DFT results

beta-MoSi2 (P6222), Te on Si's site, in the growth that favours it most, with chemical potentials relative to the elements of -0.28 eV for Te and -0.49 eV for Si by r²SCAN with HSE06 band edges + a hydrogenic model with r²SCAN's band mass (remark: an unsure finite-size correction; not checked against measurements) => formation energy at the VBM for charge state +1 4.17 eV, formation energy at the VBM for charge state 0 4.71 eV